Calculated properties

| crystal | symmetry | method | energy of formation [eV/atom] |
|---|---|---|---|
| Ge4Si | P41212 | r2SCAN | 0.1 |
| PtAl2V2Te7 | R3m, rhombohedral | r²SCAN+D4 | -0.5 |